First-principles data

VCo2 (Immm, #71), same cell size and shape as WCo2; DFT-PBEsol; density of states within about 0.2 eV of the Fermi energy: 1.513 states/eV per atom; mean Fermi velocity ⟨v_F⟩: 2.308 10⁵ m/s; spin polarization P close to the Fermi level: -37.18 %; largest on-site spin moment: 1.050 Bohr magnetons
NaInS (Cmcm, #63); hybrid DFT (HSE06); density of states within about 0.2 eV of the Fermi energy: 0.041 states/eV per atom
Ti2AgIn (P4/mmm, #123); DFT-PBEsol; density of states within about 0.2 eV of the Fermi energy: 1.282 states/eV per atom; mean Fermi velocity ⟨v_F⟩: 2.777 10⁵ m/s; spin polarization P close to the Fermi level: -6.41 %; largest on-site spin moment: 0.270 Bohr magnetons
BaAu2Ge2 (I4/mmm); DFT (r2SCAN); density of states within about 0.2 eV of the Fermi energy: 0.355 states/eV per atom; directionally averaged bare plasma frequency: 5.228 eV; Drude ħω_p (ab-plane component): 4.974 eV; bare c-axis plasma frequency ω_p,c: 5.702 eV; direction-averaged ρλ: 15.25 10⁻¹⁶ Ω m²; ρ_0λ within the basal plane: 16.13 10⁻¹⁶ Ω m²
Ta2Hf2MoP5 (P-6m2, #187), same cell size and shape as Ta2Nb2MoP5; SCAN; density of states within about 0.2 eV of the Fermi energy: 0.543 states/eV per atom
Hf2CuGa (Fm-3m, #225); r2SCAN+SOC; density of states within about 0.2 eV of the Fermi energy: 0.305 states/eV per atom
TiPdAu (I4mm, #107), biaxially strained by -0.5% in the (110) plane; DFT-PBEsol; density of states within about 0.2 eV of the Fermi energy: 0.508 states/eV per atom; mean Fermi velocity ⟨v_F⟩: 3.693 10⁵ m/s; strain energy E_s: 0.948 meV per atom; mean biaxial stress (tension positive): -2.022 GPa
WRe2S5Te (P3m1, #156); DFT (LDA); density of states within about 0.2 eV of the Fermi energy: 0.566 states/eV per atom; largest on-site spin moment: 0.000 Bohr magnetons
cubic perovskite BaMoO3, biaxially strained by +1.2% in the (001) plane; TPSS; density of states within about 0.2 eV of the Fermi energy: 0.398 states/eV per atom; strain energy E_s: 3.305 meV per atom; mean biaxial stress (tension positive): 3.777 GPa
SrLiCu2 (R-3m, #166); r2SCAN+SOC (remark: doubtful); density of states within about 0.2 eV of the Fermi energy: 0.339 states/eV per atom
AuInSb (P3m1); DFT (r2SCAN); density of states within about 0.2 eV of the Fermi energy: 0.467 states/eV per atom; mean Fermi velocity ⟨v_F⟩: 10.72 10⁵ m/s; directionally averaged bare plasma frequency: 8.041 eV; Drude ħω_p (ab-plane component): 8.018 eV; bare c-axis plasma frequency ω_p,c: 8.088 eV; direction-averaged ρλ: 8.937 10⁻¹⁶ Ω m²
Ni2CuAl5 (Pm, #6); SCAN; density of states within about 0.2 eV of the Fermi energy: 0.351 states/eV per atom
TaHf4VC3 (P3m1, #156); DFT-PBEsol; density of states within about 0.2 eV of the Fermi energy: 0.935 states/eV per atom; spin polarization P close to the Fermi level: -0.72 %; largest on-site spin moment: 0.101 Bohr magnetons
SnGe2 (P-3m1, #164), biaxially strained by -1% in the (0001) plane; BEEF-vdW; density of states within about 0.2 eV of the Fermi energy: 0.071 states/eV per atom; strain energy E_s: 2.143 meV per atom; mean biaxial stress (tension positive): -1.098 GPa
Hf2GaZn3 (R-3m, #166); DFT-PBEsol; density of states within about 0.2 eV of the Fermi energy: 0.811 states/eV per atom; G_VRH: 77.38 GPa; Young's modulus (Voigt–Reuss–Hill average): 193.2 GPa; C11: 233.0 GPa; C12: 79.00 GPa; C13: 77.13 GPa
Ti3Mo2 (R-3m); hybrid DFT (HSE06); density of states within about 0.2 eV of the Fermi energy: 0.700 states/eV per atom
SrCu4P2 (R-3m, #166); hybrid DFT (HSE06); density of states within about 0.2 eV of the Fermi energy: 0.106 states/eV per atom
Cu2In (C2/c, #15); hybrid DFT (HSE06); density of states within about 0.2 eV of the Fermi energy: 0.249 states/eV per atom
TiZnGa (P-6m2, #187); optPBE-vdW; density of states within about 0.2 eV of the Fermi energy: 0.464 states/eV per atom; mean Fermi velocity ⟨v_F⟩: 3.308 10⁵ m/s; directionally averaged bare plasma frequency: 3.117 eV; Drude ħω_p (ab-plane component): 1.957 eV; bare c-axis plasma frequency ω_p,c: 4.636 eV; direction-averaged ρλ: 19.71 10⁻¹⁶ Ω m²
SnGe4 (R3m), at 6 GPa; SOGGA (remark: doubtful: the average over energy may be far from the value at the Fermi level itself, and can even change the other way); density of states within about 0.2 eV of the Fermi energy: 0.070 states/eV per atom
LiPd2Sn (Fm-3m); DFT-PBEsol; density of states within about 0.2 eV of the Fermi energy: 0.399 states/eV per atom; mean Fermi velocity ⟨v_F⟩: 8.661 10⁵ m/s
BaSrAg4Ge2Si2 (Amm2); hybrid DFT (HSE06); density of states within about 0.2 eV of the Fermi energy: 0.278 states/eV per atom
Ti2NbCu3 (P-6m2, #187); hybrid DFT (HSE06); density of states within about 0.2 eV of the Fermi energy: 0.778 states/eV per atom
LaRu2RhB2 (Cmmm, #65); BLYP; density of states within about 0.2 eV of the Fermi energy: 0.532 states/eV per atom